Computed values

According to HSE06 hybrid DFT, CsBiO₂ [C2/c] has a calculated smallest direct band-gap energy E_g,dir of 3.44 eV and a ρ_calc of 6.13 g/cm3. At the HSE06 hybrid DFT level, HfTi₃O₈ [P-4m2] shows a calculated smallest direct band-gap energy E_g,dir of 3.79 eV, a ρ_calc of 5.20 g/cm3 and a formation energy with respect to competing phases of 24 meV/atom. According to HSE06 hybrid DFT, NaMg2Zn2Sb3 [R-3m] has a calculated smallest direct band-gap energy E_g,dir of 1.37 eV. At the HSE06 hybrid DFT level, Tl2ZnGeTe4 [I-42m] shows a calculated smallest direct band-gap energy E_g,dir of 0.72 eV.